Simulation summary

SbAsOS2 in Cmc21; HSE06+D3(BJ); electron effective mass 0.41 m_0
ordered Sc₀.₈Al₀.₂N in I4/m; HSE; calculated band gap 1.31 eV